Simulation summary

| compound | symmetry | case | functional | remark | energy of formation [eV] |
|---|---|---|---|---|---|
| Ga5InP2As4 | Pmm2, #25 | neutral Ga on the As site (Ga_As) (site 3 of 4), relative to the pure elements, supercell of 24 atoms | HSE06 | doubtful: it includes the strain energy of another functional's geometry | 2.07 |
| NiPd2Sc | P4/mmm, #123 | neutral missing Sc atom (V_Sc), relative to the pure elements, supercell of 32 atoms | HSE06 | doubtful: it includes the strain energy of another functional's geometry | 1.43 |
| SnYMg14 | Amm2, #38 | neutral missing Mg atom (V_Mg) (site 4 of 7), relative to the pure elements, supercell of 32 atoms | r2SCAN | - | 1.02 |
| Pd3V13 | Amm2, #38 | neutral missing vanadium atom (Va_V) (site 3 of 7), 32-atom simulation cell, Pd-rich chemical potentials | r2SCAN | - | 2.84 |
| Sc3RhAu2 | P4/mmm | neutral Au-on-Rh antisite, 24-atom cell, from the pure elements | SCAN+rVV10 | doubtful: it includes the strain energy of another functional's geometry | 0.15 |
| ZrHf3S5Se3 | P3m1, #156 | neutral S on the Se site (S_Se) (site 3 of 3), relative to the pure elements, supercell of 36 atoms | mBEEF | doubtful: it includes the strain energy of another functional's geometry | -0.53 |
| Pd5Si | Cmcm, #63 | neutral missing Pd atom (V_Pd) (next to 12 Pd), 36-atom simulation cell, Si-rich chemical potentials | PBEsol | - | 0.89 |
| Rb3KAg2P2 | Pm | neutral K-on-Rb antisite (site 1 of 3), 32-atom cell, from the pure elements | BEEF-vdW | doubtful: it includes the strain energy of another functional's geometry | -0.10 |
| InLi2NaF6 | R3, #146 | neutral missing Li atom (V_Li) (site 2 of 2), relative to the pure elements, supercell of 40 atoms | r2SCAN | - | 7.55 |
| MgHfPt14 | P4/mmm | neutral B interstitial, 32-atom cell, from the pure elements | MACE-MPA-0 (machine-learned potential) | - | -0.37 |
| Al5P4As | Cm, #8 | neutral P on the As site (P_As), relative to the pure elements, supercell of 50 atoms | HSE06 | - | -0.24 |
| Al6Au2Ba2Si3 | I4mm, #107 | neutral missing Al atom (V_Al) (4-fold site), relative to the pure elements, supercell of 26 atoms | PBEsol | - | 0.66 |